With HSE06, we obtain for P vacancy in Ga7AlP8 [F-43m] (site 16e at 0.88 0.88 0.88) (remark: further charges may be stable) a (-/3-) transition level above the valence band of 1.83 eV and a (-/3-) transition level below the conduction band of 0.44 eV.
Calculations on sulfur incorporated on the oxygen sublattice (S_O) in C20H14O2 [P-1, no. 2] with r2SCAN+rVV10 with HSE06 band edges yield a (+/0) donor level above the valence band of 0.40 eV and a (+/0) donor level below the conduction band of 3.18 eV.
With r2SCAN, we obtain for a neutral vacancy on the carbon sublattice (v_C) in alpha-V2C (C-rich) an energy of formation of 2.77 eV.
With r2SCAN with HSE06 band edges, we obtain for a vacancy on the boron sublattice (V_B) in dolomite-type MgSn(BO3)2 a number of unpaired electrons (q = +2) of 1, a number of unpaired electrons (q = +1) of 0.00, a number of unpaired electrons (q = 0) of 1, a number of unpaired electrons (q = -1) of 2, a number of unpaired electrons (q = -2) of 1 and a number of unpaired electrons (q = -3) of 0.00.
With r2SCAN, we obtain for an isolated Sb impurity in Pd3Te2 [Cmcm, no. 63] (remark: it replaces Te; with a chemical potential of -0.46 eV for the replaced atom) a solution energy E_sol (elemental solute reference) of -0.81 eV.
Calculations on the (101) surface plane of LaAu2GaSn [P4/nmm, no. 129] (terminated by a half layer of La over AuGa) with r2SCAN yield a Δz of surface La (positive away from the slab center) of -0.30 Å.
With r2SCAN+rVV10, we obtain for a neutral S vacancy in SnS [Cmcm] (S-rich) an energy of formation of 1.95 eV.
With r2SCAN+rVV10 with HSE06 band edges, we obtain for Mg on In's site in InAsSe3 [C2/m] (in the growth that favours it most) (remark: further charges may be stable) a midgap formation energy of 0.56 eV.
Calculations on a self-trapped electron polaron in Ba(AsF6)F [P-1, no. 2] with r2SCAN yield a polaron self-trapping energy of 2.05 eV, a trap level below the conduction band edge of 4.42 eV, an energy cost of the lattice distortion of 2.37 eV and a hopping barrier of 0.99 eV.
Calculations on a defect pair of nitrogen incorporated on the oxygen sublattice and titanium incorporated on the hafnium sublattice (N_O–Ti_Hf) in HfSiO4 [I41/amd, no. 141] with HSE06 (remark: N_O–Ti_Hf(+5) may not be converged; the host may rearrange around N_O–Ti_Hf(+5); N_O(+5) may not be converged; the host may rearrange around N_O(+5)) yield an E_bind ((N_O-Ti_Hf)^5+ formed from N_O^5+ + Ti_Hf^0, positive means attraction) of 0.31 eV.
Calculations on AlSb2S4Br [C2/m, no. 12] with r2SCAN+rVV10 yield a shortest Al–S distance of 2.41 Å, a shortest Sb–S distance of 2.56 Å and a shortest Sb–Br distance of 3.17 Å.
With HSE06, we obtain for a defect pair of zinc incorporated on the copper sublattice and zinc incorporated on the copper sublattice (Zn_Cu–Zn_Cu) in cuprite (Cu2O) (remark: shallow levels aren't counted) a highest thermodynamically stable charge state of 2 e.
With r2SCAN, we obtain for a neutral vacancy on the strontium sublattice (V_Sr) in perovskite SrIrO3 [Pnma, no. 62] (Sr-rich) an energy of formation with atoms fixed at their unrelaxed positions of 7.48 eV and a ΔM_net of 2.2 μB.
Calculations on the (110) surface of Te2SeO7 [Pmn21] (ending in O over O and O) with r2SCAN+rVV10 yield a specific surface energy of 0.46 J/m2.
With r2SCAN with HSE06 band edges, we obtain for phosphorus incorporated on the silicon sublattice (P_Si) in NaSi [C2/c, no. 15] (site 8f at 0.06 0.2 0.69) a (+/0) donor level above the valence band of 1.07 eV and a (+/0) donor level below the conduction band of 0.60 eV.
Calculations on Zr migration by the vacancy mechanism in Al2O3 [R-3c] (corundum, on Al's site, paired with a vacancy of Al, charge -2) with r2SCAN yield an E_m (3D) of 2.63 eV and an energy at the top of the highest solute-atom jump of 2.19 eV.
With r2SCAN+rVV10, we obtain for the (20-1) surface plane of AgCuZrTe3 [C2/m, no. 12] (terminated by Te over Te and Zr, from the bulk band edges) an electron affinity χ of 4.44 eV.
With r2SCAN with HSE06 band edges, we obtain for lanthanum incorporated on the barium sublattice (La_Ba) in Ba3(AsO4)2 [R-3m, no. 166] (site 3a at 0 0 0) a (+/-) transition level above the valence band of 4.41 eV and a (+/-) transition level below the conduction band of 1.87 eV.
Experimentally, Zr (P63/mmc) has a work function of 4.05 eV (thermionic). Calculations on the (10-11) surface plane of hexagonal close-packed Zr (terminated by Zr over Zr) with r2SCAN yield a vacuum work function of 3.81 eV.
With r2SCAN with HSE06 band edges, we obtain for magnesium incorporated on the copper sublattice (Mg_Cu) in AgCuAl2S4 [I-42m, no. 121] (remark: further charges may be stable) a (+/-) transition level above the valence band of 2.45 eV and a (+/-) transition level below the conduction band of 0.12 eV.
With r2SCAN, we obtain for a neutral vacancy on the oxygen sublattice (V_O) in Bi7O5F11 [C2, no. 5] (site 4c at 0.11 0.73 0.95, O-rich) an energy of formation with atoms fixed at their unrelaxed positions of 4.25 eV and a ΔM_net of 0.0 μB.
With r2SCAN with HSE06 band edges, we obtain for interstitial Ca in Ca2Ta2O7 [C2/m] (in the growth that favours it most) (remark: further charges may be stable) a midgap formation energy of -0.25 eV.
Calculations on an arsenic interstitial (As_i) in As2SO6 [P21212, no. 18] with HSE06 (remark: further charges may be stable) yield a (3+/2+) triple donor level above the valence band of 1.34 eV, a (3+/2+) triple donor level below the conduction band of 4.45 eV, a (2+/+) double donor level above the valence band of 1.45 eV, a (2+/+) double donor level below the conduction band of 4.35 eV, a (+/0) donor level above the valence band of 2.89 eV and a (+/0) donor level below the conduction band of 2.90 eV.
Calculations on a neutral vacancy on the nitrogen sublattice (V_N) in Ti2GaN [P63/mmc, no. 194] (N-rich) with r2SCAN yield an energy of formation with atoms fixed at their unrelaxed positions of 5.11 eV.
With r2SCAN+rVV10, we obtain for InPaI6 [C2/m] a ΔE_hull of 22 meV atom⁻¹, an E_coh per atom of 3.18 eV atom⁻¹, a D_calc of 5.09 g cm⁻³ and a spin-orbit-corrected formation energy per atom of -0.909 eV atom⁻¹.
With r2SCAN, we obtain for the (110) surface plane of Hf4TiN5 [I4/m, no. 87] (terminated by HfN over HfN, HfN and TiN) a vacuum work function of 2.94 eV.
In experiments on BiVO4 (pucherite, Pbcn), the density is 6.69 g/cm³. With r2SCAN, we obtain for tetragonal scheelite BiVO4 [I41/a, no. 88] a ΔE_hull of 0.0 meV atom⁻¹, an E_coh per atom of 5.17 eV atom⁻¹, a D_calc of 7.06 g cm⁻³ and a spin-orbit-corrected formation energy per atom of -2.022 eV atom⁻¹.
Calculations on interstitial O in Mg2GeO4 [Fd-3m] with HSE06 (remark: further charges may be stable) yield a (+/0) donor level above the valence band of 1.08 eV, a (+/0) donor level below the conduction band of 4.14 eV, a (0/2-) transition level above the valence band of 4.32 eV and a (0/2-) transition level below the conduction band of 0.90 eV.
With r2SCAN with HSE06 band edges, we obtain for a vacancy on the phosphorus sublattice (V_P) in GaAlP2 [R3m, no. 160] (site 3a at 0 0 0.62) (remark: further charges may be stable) a (-/2-) double acceptor level above the valence band of 2.11 eV and a (-/2-) double acceptor level below the conduction band of 0.15 eV.
With r2SCAN, we obtain for the (111) surface plane of Mg3Hf2ZrN6 [C2/m, no. 12] (terminated by MgHfN2 over MgZrN2, from the bulk band edges) an ionization energy of 4.48 eV.
Calculations on selenium incorporated on the phosphorus sublattice (Se_P) in filled skutterudite CeFe4P12 [Im-3, no. 204] (in the growth that favours it most) with r2SCAN with HSE06 band edges yield a formation energy at the VBM for charge state +1 of 0.76 eV and a formation energy at the VBM for charge state 0 of 1.66 eV.
With r2SCAN+rVV10 with HSE06 band edges, we obtain for Li on Zn's site in MgCdZn2Te4 [I-42m] (in the growth that favours it most) a midgap formation energy of 0.00 eV.